Computed values

Crystal & Space group & Theory & Remark & E_form [eV per atom] \\
\hline
tetragonal Pb2YKO6 & I-42m, #121 & AM05 & doubtful: it includes the strain energy of another functional's geometry & -1.53 \\
LaRu3GeSi & P-6c2 & GGA-PBE & doubtful: it includes the strain energy of another functional's geometry & -0.50 \\
PbMg3S2Se2 & Cmmm & r2SCAN+D3(BJ) & - & -1.29 \\
trigonal Mn2PdCo3 & P3m1, #156 & GGA-PBE & doubtful: the cell isn't fully relaxed & 0.12 \\